compound  symmetry  case  expt.  functional  result
orthorhombic Pb2MnO4  Fmmm  -  -  PBEsol  length of lattice vector a 5.321 Å; lattice constant b 5.324 Å; lattice parameter c 12.85 Å; mass density 9.730 g/cc; mean nearest-neighbour distance 2.102 Å
monoclinic Mg3CdZn2O6  Cm  -2% equibiaxial strain in (001)  -  PBE  length of lattice vector a 11.91 Å; lattice constant b 3.279 Å; lattice parameter c 8.048 Å; mass density 4.476 g/cc; mean nearest-neighbour distance 1.999 Å; minimum first-shell distance around O 1.955 Å
orthorhombic HfZrSi2Se8  Pmm2  under 7.5 GPa pressure  -  PBEsol  length of lattice vector a 3.445 Å; lattice constant b 5.005 Å; lattice parameter c 13.96 Å; mass density 6.607 g/cc; mean nearest-neighbour distance 2.460 Å; avg. NN distance at the Se site (2 neighbors) 2.477 Å
rhombohedral CdCl2  R-3m  +0.75% equibiaxial strain in (0001)  unstrained CdCl2 (hexagonal, R-3m): a = 3.854, c = 17.46 Å, density = 4.047 g/cm³ (298 K)  r2SCAN+D3(BJ)  length of lattice vector a 3.871 Å; lattice parameter c 17.25 Å; mass density 4.082 g/cc; mean nearest-neighbour distance 2.648 Å; minimum first-shell distance around Cl 2.648 Å; first-shell Cl bond distance (max.) 2.648 Å
orthorhombic Ta5TiC6  Cmmm  -1.5% axial strain in the [100] direction  -  PBEsol  length of lattice vector a 4.356 Å; lattice parameter c 4.435 Å; mass density 13.28 g/cc; mean nearest-neighbour distance 2.178 Å; mean transverse strain ε_trans 0.258 %
orthorhombic Sn2PbSi  Pmm2  +0.75% axial strain in the [010] direction  -  PBEsol  length of lattice vector a 4.447 Å; lattice constant b 4.544 Å; lattice parameter c 6.387 Å; mass density 6.082 g/cc; mean nearest-neighbour distance 2.706 Å; minimum first-shell distance around Pb 2.711 Å
trigonal Hf3Zr3Al6C10  P3m1  under 10 GPa pressure  -  r2SCAN  length of lattice vector a 3.287 Å; lattice parameter c 27.03 Å; mass density 7.167 g/cc; mean nearest-neighbour distance 2.104 Å
orthorhombic Cu2ZnSnSe4  Fmm2  -  Cu2ZnSnSe4 (I-4): density = 5.67 g/cm³  r2SCAN  length of lattice vector a 8.049 Å; lattice constant b 8.050 Å; lattice parameter c 11.42 Å; mass density 5.629 g/cc; mean nearest-neighbour distance 2.439 Å